1. uncovered (111) face of copper, O atom (in C8H8O2Ru; bonded to C; one of 2 alike) of reacted tricarbonyl(1,3-cyclohexadiene)ruthenium (split into C8H8O2Ru (on Cu) and CO (on Cu)), coverage 1.14 per nm²: PBEsol ΔSCF on r2SCAN+rVV10 geometries (remark: its lab check passed, but had no case like this; other products may be lower) O 1s core-level binding energy (CLBE, Fermi-level reference, aligned to one measured peak) 532.06 eV
2. dehydrated amorphous SiO$_2$ surface exposing strained silicon atoms and bearing 1.4 free OH groups per square nanometer, surface O atom (bonded to Si, and to O of the adsorbate; 0.5 Å below the adsorbate-free surface's top heavy atom) beside adsorbed atomic O, coverage 0.69 per nm²: r2SCAN ΔSCF on r2SCAN+rVV10 geometries (remark: its lab check passed, but had no case like this; one small patch, and a learned potential made the glass; the surface is metastable, as it has a lower form; a bond of the surface opens; less sure, as electrons probably drifted into a level that the hole pulls down) O 1s core-electron binding energy (CEBE) from the adsorbate-free substrate's vacuum level on a scale anchored to one measured line 539.46 eV, E$_B$(O 1s) − E$_B$(substrate O 1s) 1.30 eV, final-state (screening) contribution to the O 1s binding energy shift from the substrate line -0.29 eV
3. a-Al$_2$O$_3$ functionalized with OH at 7.2 groups/nm², surface O atom (bonded to H and 2 Al; donating an H bond to O; 2.6 Å below the adsorbate-free surface's top heavy atom) beside intact adsorbed HfI4, coverage 0.90 per nm²: HSE06 ΔSCF on r2SCAN+rVV10 geometries (remark: its lab check passed, but had no case like this; one small patch, and a learned potential made the glass; the surface is metastable, as it has a lower form; a bond of the surface opens) O 1s core-electron binding energy (CEBE) from the adsorbate-free substrate's vacuum level on a scale anchored to one measured line 537.68 eV, E$_B$(O 1s) − E$_B$(substrate O 1s) 1.69 eV
4. bare Ru(0001), O atom (bonded to N) of intact adsorbed NO, coverage 0.99 per nm²: r2SCAN ΔSCF on r2SCAN+rVV10 geometries O 1s core-level binding energy (CLBE, Fermi-level reference, aligned to one measured peak) 530.20 eV